[PBEsol] V2Be3Zn in P6_3/mmc, hexagonal: shear modulus of elasticity = 124 GPa, E = 297 GPa
[r2SCAN+rVV10] CuPd2O3 in Cccm, (311) surface: ionization potential (IP) = 5.50 eV
[HSE06] Co2Al4O9 in P-3c1, trigonal, temperature: 300: κ_L along c at room temperature (HSE06, phonon BTE) = 35.31 W/(m K)
[a learned potential, on a structure that the potential relaxed and DFT didn't] TbBeB4 in Cmmm, orthorhombic: mean atomic volume of the structure optimised with a machine-learned potential and not with DFT = 9.41 Å³/atom, MLFF formation energy E_form of the MLFF-optimised structure without DFT re-optimisation = -0.458 eV per atom, MLIP energy above competing phases (MLIP-relaxed structure, no DFT relaxation) = 59 meV/atom
[r2SCANh] Zn3Si2P4Te in C2, monoclinic (remark: without LO-TO splitting): highest phonon wavenumber at q = 0 (without LO–TO splitting) = 497 cm⁻¹
[r2SCAN, of the electrons alone, at long wavelengths] V2WO8 in Pmmn, orthorhombic: double refraction = 0.522, index of refraction = 2.356
[r2SCAN+U] NiSeO4 in Cmcm, orthorhombic: bulk elastic modulus = 83 GPa
[r²SCAN] WAl2 in P6_422, hexagonal: heat of formation = -0.02 eV per atom
[G₀W₀@r2SCAN, with spin-orbit coupling where it matters, averaged at 300 K, over all directions] MgZnSc3SbS8 in P21/m: average hole effective mass (G0W0) = 1.76 m_0
[r2SCAN+D4] CdSb2Se2S2(0001) in R-3m, rhombohedral: surface energy per unit area = 0.13 J/m^2
[ensemble Monte Carlo (on r2SCAN's valleys corrected by HSE06)] zincblende InP in F-43m, cubic: electron drift velocity reduction from E_peak to 2E_peak = 34 %, peak electron drift velocity = 2.57 10⁷ cm/s, electric field to reach 90% of the maximum electron drift velocity = 9.1 kV/cm, longitudinal electron mobility (∥ E, Monte Carlo) = 4700 cm2/V·s, electric field at peak electron drift velocity = 13 kV/cm, average carrier energy for electrons under a 100 kV/cm applied field = 0.987 eV
[r2SCAN+rVV10] Rb4O in I4/mmm, tetragonal: volumetric mass density = 2.23 g cm⁻³, decomposition energy (negative if stable) = 45 meV/atom, atomization energy per atom = 1.87 eV per atom, DOS at the Fermi level = 0.47 per eV per atom